| Crystal | Symmetry | Case | Method | Remark | Result |
|---|---|---|---|---|---|
| La2FeAlO6 | P4/mmm, no. 123 | at 5 GPa | r2SCAN | doubtful | net magnetization 0.24 μ_B/atom |
| ordered W0.8Mo0.2 | R-3m, no. 166 | - | PET-OMat-S (machine-learned potential) | - | ΔE_f -0.01 eV atom⁻¹ |